Calculations on K5Bi5Te4S6 [P-1] with r2SCAN+rVV10 yield a ρ_calc of 5.32 g/cm³, a decomposition energy (negative if stable) of 33 meV per atom and an E_coh of 3.12 eV per atom.